| compound | symmetry | system | functional | remark | result |
|---|---|---|---|---|---|
| KVCl6 | F-43m | - | vdW-DF3-opt1 | - | E_form -1.4 eV atom⁻¹ |
| NaLi2BiBr6 | R-3 | +2.25% biaxial strain in the (0001) plane | DFT (PBEsol) | without LO-TO splitting | maximum zone-center phonon frequency (no LO-TO splitting) 248 1/cm |